[r2SCAN] K₂CuP₄O₁₂ in Cc, (010) slab, outermost layer 2 O, subsurface 2 P: γ_surf = 0.6 J/m²
[r2SCAN] VIrSi in Pnma, (001) slab, outermost layer V, subsurface Si: γ_surf = 2.7 J/m²
[r2SCAN] KGdPdO3 in C2/m, (20-1) surface, ending in O over K: γ_surf = 1.0 J/m²
[r2SCAN+rVV10] zinc-blende HgSe in F-43m, (110) surface, ending in HgSe over HgSe: γ_surf = 0.3 J/m²
[r2SCAN+U] GdFeO3-type SmTiO₃, (001) slab, outermost layer 2 O, subsurface O: γ_surf = 1.5 J/m²
[r2SCAN+rVV10] Pb₂CdO₂Cl₂ in C2/m, (110) slab, outermost layer Cl, subsurface PbO: γ_surf = 0.6 J/m²
[r2SCAN+rVV10] Ag₂Te₂S in C2/m, (100) slab, outermost layer Te, subsurface Ag: γ_surf = 0.4 J/m²
[r2SCAN+U] Sr2Mn(PO4)(P2O7) in P21/c, (011) surface, ending in SrO4 over O: γ_surf = 0.6 J/m²
[r2SCAN] Ti3SiC2 in P63/mmc, (10-10) surface, ending in half a plane of TiSi over TiC: γ_surf = 2.9 J/m²
[r2SCAN+U] CsTiF₄ in P4/nmm, (001) slab, outermost layer a half-occupied layer of Cs, subsurface Cs: γ_surf = 0.3 J/m²
[r2SCAN+rVV10] C₁₂H₈Ca₂O₆ in P2₁/c, (010) slab, outermost layer H, subsurface HO₂: γ_surf = 0.4 J/m²
[r2SCAN+U] Fe₂GeO₅ in P1̄, (010) slab, outermost layer Fe₂O₄, subsurface FeGe₂O₄: γ_surf = 1.0 J/m²
[r2SCAN+rVV10] CuC₄ONH₇Cl in C2/m, (010) slab, outermost layer 2 H, subsurface Cl: γ_surf = 0.1 J/m²
[r2SCAN] ScRhGe in Pnma, (101) slab, outermost layer Ge, subsurface Sc: γ_surf = 1.5 J/m²
[r2SCAN+U] NaMnF₄ in P2₁/c, (010) slab, outermost layer F, subsurface F and NaMn: γ_surf = 0.5 J/m²
[r2SCAN] Ir3Si2 in P-3m1, (01-11) surface, ending in Si over 3 Ir: γ_surf = 2.1 J/m²
[r2SCAN+rVV10] TlSe-type InGaSe₂, (101) slab, outermost layer Se, subsurface InGa: γ_surf = 0.5 J/m²
[r2SCAN] La₃Al₄Ge₆ in P3̄m1, (101̄0) slab, outermost layer a half-occupied layer of La, subsurface Al₂Ge₃: γ_surf = 0.9 J/m²
[r2SCAN] 14H-SiC in P3m1, (11-20) surface, ending in SiC over SiC: γ_surf = 3.1 J/m²; vs experimental value: SiC (hexagonal, P63mc): mean surface energy 3 J/m²
[r2SCAN+rVV10] Mg(ClO4)2·2H2O in C2/m, (100) surface, ending in O over O and 2 H: γ_surf = 0.1 J/m²
[r2SCAN] BaCu₂O₃ in Cmmm, (001) slab, outermost layer a half-occupied layer of Ba, subsurface Cu₂O₃: γ_surf = 0.7 J/m²
[r2SCAN] PrRh₂P₂ in P4/nmm, (100) slab, outermost layer PrRh₂P₂, subsurface PrRh₂P₂: γ_surf = 1.1 J/m²
[r2SCAN] AgMg₂GaS₄ in I4̄2m, (101) slab, outermost layer a half-occupied layer of Ag, subsurface S: γ_surf = 0.7 J/m²
[r2SCAN] LiMo2SbO8 in C2/c, (001) surface, ending in half a plane of LiO2 over O: γ_surf = 0.5 J/m²